First-principles data

Q: What does rev-vdW-DF2 give for the reaction TiI4* + Si* → TiI3* + SiI* on Si/Ti-terminated C54-TiSi2(131) (axes a < b < c) (remark: close to its periodic image, so may depend on the cell's size)?
A: The Ti–I distance in the transition state, breaking bond is 3.98 Å, the dTS(I-Si), forming bond is 2.64 Å, the ν‡ (magnitude of the imaginary frequency, fixed slab) is 18 cm⁻¹, the net Bader charge of the adsorbate at the transition state is -0.49 e and the ΔE_ZPE‡ for the forward reaction is 0.00 eV.